First-principles data

molybdenum dinitride (MoN2) (P-6m2) by DFT-r2SCAN -> mean atomic volume 9.4 Å3/atom